## zircon-type HfSiO$_4$, vacancy–vacancy complex (Vac$_{\mathrm{O}}$–Vac$_{\mathrm{O}}$), charge -2, atom: Hf with 5 O at 2.12 to 2.51 Å and 2 Si at 2.65 to 2.75 Å, 1.6 Å from the defect
PBEsol ΔSCF on r²SCAN geometries results
remark: such values missed their lab check, which had only other elements; the frozen core may make Hf's shifts 10 to 20% too large
Hf 4f binding energy shift with respect to the pristine bulk: -2.52 eV

## HfO$_2$/SiO$_2$/(001) Si heterostructure, Hf atom (bonded to 6 O at 1.92 to 2.24 Å; 2.4 Å from the defect's centre; 2.3 Å into the amorphous HfO2 from the SiO2/HfO2 interface nearest the channel's upper face) at an O vacancy (charge +2; 1.1 Å into the amorphous HfO2 from the SiO2/HfO2 interface nearest the channel's upper face) in a stack
PBEsol ΔSCF on HSE06 geometries results
remark: atoms' shifts narrowly missed their lab check; one small model of the interface; includes a wider rearrangement of the stack; a final state kept from drawing electrons into an empty level; the frozen core made Hf's shifts 21% too large in test molecules
ΔE$_B$(Hf 4f) referenced to the average line position inside the a-HfO$_2$ layer without the defect: 0.23 eV
initial-state contribution to the Hf 4f core-level shift relative to the mean line position inside defect-free amorphous HfO$_2$: 0.16 eV
final-state shift ΔE$_{FS}$(Hf 4f) vs. the mean line inside a-HfO$_2$ without the defect: 0.07 eV

## wurtzite AlN (space group P63mc), Hf on Al's site next to Zn on Al's site, charge 0, atom: Hf with 4 N at 2.00 to 2.04 Å, part of the defect
PBEsol ΔSCF on r²SCAN geometries results
remark: such values missed their lab check, which had only other elements; the frozen core may make Hf's shifts 10 to 20% too large
ΔE$_B$(Hf 4f) relative to Hf_Al (q = +1): -0.66 eV

## amorphous HfO2 on amorphous In2O3, Hf atom (bonded to 5 O at 2.00 to 2.13 Å and 1 F at 2.35 Å; bonded to the added F; 3.3 Å into the amorphous HfO2 from the interface) at an O vacancy with added F (charge +1; 2.3 Å into the amorphous HfO2 from the interface) in a stack
PBEsol ΔSCF on HSE06 geometries results
remark: atoms' shifts narrowly missed their lab check; one small model of the interface; the frozen core made Hf's shifts 21% too large in test molecules
ΔE$_B$(Hf 4f) referenced to the average line position inside the a-HfO$_2$ layer without the defect: -0.03 eV
initial-state contribution to the Hf 4f core-level shift relative to the mean line position inside defect-free amorphous HfO$_2$: -0.02 eV
final-state shift ΔE$_{FS}$(Hf 4f) vs. the mean line inside a-HfO$_2$ without the defect: -0.01 eV